First-principles data

r2SCAN meta-GGA run on AlHgSeTe₃Tl (P1) finished: formation energy from the elements = -0.38 eV per atom
optB88-vdW run on Si₂Te (Cmcm), at 4 GPa finished: average DOS within approximately ±0.2 eV of the Fermi level = 0.216 states/eV per atom